DFT results

Q: What does ωB97M-V//ωB97X-D3(BJ) give for the electron-induced heterolytic cleavage GeHCl2 → GeCl2⁺ + H⁻ in the gas phase (remark: not checked against measurements)?
A: The thermochemical threshold energy at 0 K is 10.60 eV.

Q: What does r2SCAN+rVV10 give for an α-In2Se3-type monolayer of Ga2S3 (at -4% biaxial strain, uniform polarization reversal at fixed lattice, starting with the fourfold metal below and sixfold above, s is the path length over all atoms) (remark: not checked against measurements)?
A: The height of the middle anion above the metals' mean at s = 0.29 Å is 0.30 Å, the height of the middle anion above the metals' mean at s = 0.59 Å is 0.28 Å, the height of the middle anion above the metals' mean at s = 0.9 Å is 0.24 Å, the height of the middle anion above the metals' mean at s = 1.22 Å is 0.19 Å, the height of the middle anion above the metals' mean at s = 1.55 Å is 0.13 Å and the height of the middle anion above the metals' mean at s = 1.85 Å is 0.06 Å.

Task: estimate the DFT-PBEsol result for the tetragonal (P42/nmc) phase of Hf0.5Zr0.5O2 doped with Sc on 18.8% of cation sites, with 4.69% of the O sites vacant for charge compensation (stress-free, Hf13Zr13Sc6O61 SQS supercell, one configuration) (remark: the same calculation in r2SCAN+rVV10 missed its lab check; the polar phase is strongly distorted; a more distorted form of the stress-free polar phase is lower; the tetragonal cell is distorted, and is tetragonal only on average; nearer to cubic than to tetragonal).
Answer: energy relative to the polar Pca21 phase -30.1 meV per formula unit

Q: What does HSE06 + one-dimensional multiphonon theory give for the oxygen vacancy in beta-Ga2O3 [No. 12] (on O bonded to 3 Ga at 1.91 Å on average, magnetization 1 μB per cell at charge +1 and 0 μB per cell at charge 0, not the lowest-energy form at charge 0) (remark: one charge is never the lowest (negative U); the host also self-traps holes; such values missed their lab check badly, and real capture can be far faster)?
A: The direct multiphonon capture cross-section at 300 K (hole capture at charge 0) is 2.3e-19 cm², the direct multiphonon capture cross-section at 150 K (hole capture at charge 0) is 2.6e-20 cm², the direct multiphonon capture cross-section at 450 K (hole capture at charge 0) is 1.4e-18 cm², the direct multiphonon capture coefficient at 300 K (hole capture at charge 0) is 1.4e-12 cm³/s and the activation energy of the capture cross-section near 300 K (hole capture at charge 0) is 0.11 eV.

Task: estimate the rev-vdW-DF2//r2SCAN+rVV10 result for the reaction O-H* + Ru(acac)3 → O-Ru(acac)2* + Hacac (Ru(acac)3 = tris(acetylacetonato)ruthenium) on (0001) surface of β-Si3N4 with 6.0 OH and 6.0 NH groups per square nanometre (1.50 nm² of surface per supercell) (remark: r2SCAN+rVV10 missed its lab check on barriers; a lower, reacted state exists; the saddle covers only part of the step; the slab has a lower form).
Answer: activation barrier (from the adsorbed state) 1.10 eV

Task: estimate the DFT-r2SCAN result for an In atom (bonded to 6 O; 2.60 Å from the defect) at an O vacancy holding two H (charge +2; as one H on metal and a hydroxyl; the missing O was bonded to 2 In, 1 Ga and 1 Zn; nearest metals In at 2.0 Å, Zn at 2.1 Å, Ga at 2.3 Å, In at 2.8 Å and Zn at 3.2 Å) in amorphous InGaZnO4 (a-InGaZnO4) (remark: such values missed their lab check, which had only other elements; a learned potential made the glass).
Answer: quadrupole coupling C_Q of ¹¹⁵In 188 MHz and field-gradient asymmetry η 0.59

Q: What does B2GP-PLYP-D3(BJ)//ωB97X-D3(BJ) give for the gas-phase dissociation Au(PMe3) → Au + PMe3 (remark: not checked against measurements)?
A: The bond dissociation energy at 0 K is 1.48 eV.

Q: What does RPBE on rescaled r2SCAN geometries give for a freestanding 1.17-nm-thick (110)-oriented thin film of Ta [No. 229] (number of atomic layers N = 5) (remark: this method missed its lab check on elements' work functions)?
A: The work function is 4.61 eV.

Task: estimate the LAK + Boltzmann transport with a constant mean free path result for YPtAl [Pnma] (r2SCAN structure, axes b < a < c) (remark: not checked against measurements).
Answer: transverse orbital magnetoresistance Δρ/ρ (averaged over three axes, with field times mean free path at 100 T nm) 2.0 %, transverse orbital magnetoresistance Δρ/ρ (averaged over three axes, with field times mean free path at 1000 T nm) 45 %, longitudinal orbital magnetoresistance Δρ/ρ (averaged over three axes, with field times mean free path at 100 T nm) 0.88 % and longitudinal orbital magnetoresistance Δρ/ρ (averaged over three axes, with field times mean free path at 1000 T nm) 14 %

Task: estimate the optB88-vdW//r2SCAN+rVV10 result for the reaction Ru(tmm)(CO)3 → Ru(tmm)(CO)2* + CO* (Ru(tmm)(CO)3 = tricarbonyl(trimethylenemethane)ruthenium) at a full inhibitor layer of butylamine (bound by BuNH2 → C4H10N* + ½ H2; 6.1 per nm²) on Cu (111), bare (1.48 nm² of surface per supercell) (remark: not checked against measurements; a surface atom is drawn up, over an unknown barrier; from a constrained structure, not a true saddle).
Answer: transition-state energy (relative to the separated reactants) 4.23 eV, activation barrier (from the adsorbed state) 4.63 eV and shift of the transition-state energy by the inhibitor (inhibited less uninhibited surface, each at its best site) 4.27 eV

Task: estimate the ωB97M-V//ωB97X-D3(BJ) result for the SOF⁺ + F dissociation pathway of isolated SOF2⁺ (remark: not checked against measurements).
Answer: dissociation energy at 0 K 1.59 eV

Q: What does unimolecular rate theory on CCSD(T)//PBE0-D3(BJ) give for gaseous CH3CHNCH3 (10 Pa in 100 Pa of N2) (remark: the same calculation in ωB97M-V missed its lab check on main-group rates; faster routes may be missing)?
A: The log10 of an upper bound on the total one-step unimolecular decomposition rate in s⁻¹ (100 °C) is -24.1, the log10 of an upper bound on the total one-step unimolecular decomposition rate in s⁻¹ (200 °C) is -15.1, the log10 of an upper bound on the total one-step unimolecular decomposition rate in s⁻¹ (300 °C) is -9.2, the log10 of an upper bound on the total one-step unimolecular decomposition rate in s⁻¹ (400 °C) is -5.2 and the temperature at which an upper bound on the total one-step unimolecular decomposition rate reaches 0.01 s⁻¹ is 520 °C.

Q: What does DD-PBE0 on HSE06 geometries give for a vacancy of O next to a vacancy of Ti in tetragonal SrTiO3 [I4/mcm] (charge -1, spin 1/2, on the O site with 4 Sr and 2 Ti at a mean 2.49 Å, about C1 symmetry, nucleus: O with 2 Ti at 1.88 to 2.08 Å and 2 Sr at 2.74 to 2.75 Å, 2.32 Å from the atom with the most spin) (remark: this charge is never the stable one; some of the distortion may be the host's own)?
A: The isotropic ¹⁷O hyperfine coupling a is -41.3 MHz, the axial ¹⁷O hyperfine coupling b (A∥ = a + 2b) is -42.1 MHz, the quadrupole coupling eQVzz/h of ¹⁷O is -3.47 MHz and the net spin on the atom (in its Voronoi cell) is 0.259 electrons.

Task: estimate the LAK on r2SCAN geometries result for an In atom (bonded to 6 O; 2.44 Å from the defect) at an O vacancy (charge +2; the missing O was bonded to 2 In and 2 Zn; nearest metals Zn at 2.0 Å, In at 2.4 Å, In at 2.4 Å, Zn at 3.0 Å and Ga at 3.4 Å) in amorphous In-Ga-Zn-O (In:Ga:Zn = 1:1:2) (remark: such values missed their lab check, which had only other elements; a learned potential made the glass; includes a lasting rearrangement of the glass).
Answer: quadrupole coupling C_Q of ¹¹⁵In -258 MHz

Q: What does ωB97M-V/C-PCM//B3LYP-D4 with no outer waters give for the aqueous equilibrium [Ga(H2O)6]³⁺ + C5H5N ⇌ [Ga(C5H5N)(H2O)5]³⁺ + H2O (ligand, in any protonation state: pyridine) (remark: the same calculation in ωB97M-V/SMD missed its lab check)?
A: The log10 of the binding constant at 25 °C is 5.7.

Task: estimate the r2SCAN+rVV10//rev-vdW-DF2 result for CH3C(C)CHC(C)CH* + O* → CH3C(C)CHC(C)C* + OH* on Ru(0001) (remark: not checked against measurements).
Answer: reaction energy (each species adsorbed separately) 0.77 eV

Q: What does r2SCAN on HSE06 geometries give for a germanium-for-nitrogen substitution in AlN (charge +2, spin 3/2, about C3v symmetry, nucleus: Ge with 4 Al at 2.40 to 2.44 Å, part of the defect and with the most spin) (remark: the isotropic part lacks core polarization)?
A: The isotropic ⁷³Ge hyperfine coupling a is 6.02 MHz and the axial ⁷³Ge hyperfine coupling b (A∥ = a + 2b) is 0.44 MHz.

Task: estimate the r2SCAN+rVV10 result for a free-standing (100) film of 8 cation layers cut from tetragonal (P42/nmc) HfO2 (indexed on a 3.6 × 3.6 × 5.2 Å cell, 1×2 cell, bare) (remark: this method missed its lab check; it may have no barrier to the lower form; only metastable).
Answer: change from the bulk in the spacing between cation layers 7 and 8 (counted from the face with the higher vacuum level) -23.3 %

Q: What does r2SCAN+rVV10 with PBEsol's Born charges and ε∞ give for perovskite SrHfO3 with 2 Ga for Hf and 1 O vacancy in 8 formula units (lowest arrangement found, stress-free, space group Amm2, pseudocubic axes a ≤ b ≤ c, single domain at 0 K and fixed strain) (remark: not checked against measurements)?
A: The permittivity between fields of ±1 MV/cm (along b) is 25.8, the polarization induced by 1 MV/cm (along b, in the stiffer sense) is 2.18 μC/cm², the energy density stored at 1 MV/cm (along b, in the stiffer sense) is 1.08 J/cm³, the polarization induced by 1 MV/cm (along b, in the softer sense) is 2.21 μC/cm² and the energy density stored at 1 MV/cm (along b, in the softer sense) is 1.12 J/cm³.

Q: What does RPBE give for a cluster of 4 Mo atoms on the bare TaC(100) surface (unreacted adsorbed state) (remark: the same calculation in r2SCAN+rVV10 missed its lab check)?
A: The energy of the heaped or upright form less the flat-lying form is 2.56 eV.

Task: estimate the ωB97M-V//ωB97X-D3(BJ) result for the gas-phase dissociation CH2SiMe3⁻ → CH3Si(CH)(CH3)2⁻ + H (parent molecule: trimethylsilylmethyl radical) (remark: not checked against measurements).
Answer: dissociation energy at 0 K 4.34 eV

Q: What does PW6B95-D3(BJ)//ωB97X-D3(BJ) give for gas-phase silyl group transfer between RuOF4 and Si2H6 producing RuO(SiH3)F3 and SiH3F (remark: not checked against measurements; a species has a lower, rearranged form)?
A: The reaction enthalpy at 298 K is -232.7 kJ/mol.

Q: What does r2SCAN + Landauer transport give for O_i at an asymmetric Σ27 GB in bcc Mo ((1 -4 1)/(-11 -4 5), 35.4°) (MLFF-screened site, rank 2 out of 87 counting from the most stable, areal solute concentration 0.79 atoms/nm²) (remark: this method missed its lab check on pure metals' clean boundaries; the solute changed the boundary's structure)?
A: The specific resistance added to the clean boundary's is 0.051 fΩ m², the specific resistance is 0.996 fΩ m², the mean electron reflection probability (incident from the (1 -4 1) grain) is 55.2 %, the mean electron reflection probability (incident from the (-11 -4 5) grain) is 54.5 % and the Landauer conductance per area is 0.5508 ×10¹⁵ S/m².

Task: estimate the rev-vdW-DF2 result for SiH3SiHSiH3(ads) → SiH3SiH(ads) + SiH3(ads) on CoSi2(111) with Si termination (remark: the saddle has no imaginary mode on a rigid slab).
Answer: Si-Si distance in the transition state (breaking bond) 3.23 Å, net Bader charge on the adsorbate in the transition state 0.01 e and zero-point correction to the forward barrier 0.00 eV